Computed values

a-SiO₂ with an OH site density of 4.1 sites/nm², (1-ethyl-1,4-cyclohexadiene)(ethylbenzene)ruthenium adsorbed on a full inhibitor layer of acetic acid (bound by AcOH + OH* → C2H3O2* + H2O; 3.4 per nm²), cell footprint 1.45 nm² | rev-vdW-DF2//r2SCAN+rVV10 (remark: not checked against measurements; one patch of a glass that a learned potential made; the slab has a lower form) | molecular adsorption energy (negative if bound) -0.71 eV